Calculated properties

When AuSn4(010) on a TiN(100) substrate is calculated with r²SCAN+rVV10, the work of separation is 0.956 J/m², the shortest distance across is 2.92 Å and the contact potential is 1.59 eV.
When hexagonal Co(10-10) on a WC(10-10) substrate, lattice match 3 is calculated with r²SCAN+rVV10, the work of separation is 4.85 J/m², the shortest distance across is 1.92 Å and the contact potential is -0.636 eV.
When Cd(10-10) on a Ba2ZnO3(001) substrate is calculated with r²SCAN+rVV10 (remark: this method failed a lab check: work of separation), the work of separation is 0.820 J/m².
When I4/mcm Ta2Si(211) on Pmn21 Cu2ZnSiS4(110) is calculated with r²SCAN+rVV10 (remark: this method failed a lab check: work of separation), the work of separation is 1.75 J/m².
We ran r²SCAN+rVV10 on Pt3Te4(0001) on a VN(100) substrate and found that its work of separation is 0.851 J/m², its shortest distance across is 2.87 Å and its contact potential is 1.04 eV.
We ran r²SCAN+rVV10 on SrSn2As2(0001) on a TiAl3(112) substrate and found that its work of separation is 1.05 J/m², its shortest distance across is 2.73 Å and its contact potential is -0.296 eV.
When AlP(110) on a cubic GaN(110) substrate is calculated with r²SCAN+rVV10, the work of separation is 1.99 J/m², the shortest distance across is 1.78 Å and the interface dipole is 0.351 eV.
When Mo5Si3(110) on a LaRh(111) substrate is calculated with r²SCAN+rVV10, the work of separation is 3.05 J/m², the shortest distance across is 2.29 Å and the contact potential is 1.66 eV.
We ran r²SCAN+rVV10 on C2/c Al2Ge2O7(11-1) on Fm-3m GeTe(110) and found that its work of separation is 0.275 J/m², its shortest distance across is 1.85 Å and its interface dipole is -0.251 eV.
When SnTe(111) on a BaSi2O5(100) substrate is calculated with r²SCAN+rVV10, the work of separation is 0.601 J/m², the shortest distance across is 2.64 Å and the interface dipole is 2.16 eV.
When CoAl(110) on a ThN(111) substrate, lattice match 3 is calculated with r²SCAN+rVV10, the work of separation is 3.48 J/m², the shortest distance across is 2.67 Å and the contact potential is 1.26 eV.
We ran r²SCAN+rVV10 on Pd(111) on a Mn2Au(110) substrate and found that its work of separation is 4.27 J/m², its shortest distance across is 2.62 Å and its contact potential is 0.626 eV.
When ZrSi2(010) on a SrMnO3(100) substrate is calculated with r²SCAN+rVV10 (remark: this method failed a lab check: work of separation), the work of separation is 5.55 J/m².
When Im-3m Na(110) on Pm-3m MgPd(110) is calculated with r²SCAN+rVV10, the work of separation is 1.12 J/m², the shortest distance across is 2.80 Å and the contact potential is -1.26 eV.
We ran r²SCAN+rVV10 on MgSiN2(010) on a CuInSe2(101) substrate and found that its work of separation is 0.964 J/m², its shortest distance across is 1.85 Å and its interface dipole is -0.620 eV.
When Cu(111) on LiGaO2(010) (β-NaFeO2 structure) is calculated with r²SCAN+rVV10 (remark: this method failed a lab check: a work of adhesion's change between two substrates), the work of separation is 1.30 J/m², the work of adhesion (at most twice the metal's surface energy) is 1.30 J/m² and the contact angle is 107 degrees.
When CuRhO2(01-12) on a LiO(10-12) substrate is calculated with r²SCAN+rVV10, the work of separation is 2.08 J/m², the shortest distance across is 1.89 Å and the interface dipole is 0.132 eV.
We ran r²SCAN+rVV10 on Pm-3m NiAl(111) on Fd-3m Ge(111), fit 2 (remark: this method failed a lab check: work of separation) and found that its work of separation is 2.93 J/m².
We ran r²SCAN+rVV10 on Ca2PI(10-14) on an InP(110) substrate and found that its work of separation is 0.797 J/m², its shortest distance across is 2.72 Å and its interface dipole is -1.51 eV.
When TiSb2(101) on a MgGeN2(010) substrate is calculated with r²SCAN+rVV10 (remark: this method failed a lab check: work of separation), the work of separation is 1.50 J/m².
When LaH2(111) on a PbTe(111) substrate is calculated with r²SCAN+rVV10 (remark: this method failed a lab check: work of separation), the work of separation is 1.33 J/m².
When Hf(0001) on a cubic GeTe(111) substrate is calculated with r²SCAN+rVV10 (remark: this method failed a lab check: work of separation), the work of separation is 2.53 J/m².
We ran r²SCAN+rVV10 on Fm-3m Au(100) on Pm-3m KZnF3(100) (remark: this method failed a lab check: work of separation) and found that its work of separation is 0.723 J/m².
When Fm-3m SrCl2(111) on P4/nmm LaOF(101) is calculated with r²SCAN+rVV10, the work of separation is 0.346 J/m², the shortest distance across is 2.49 Å and the interface dipole is 0.698 eV.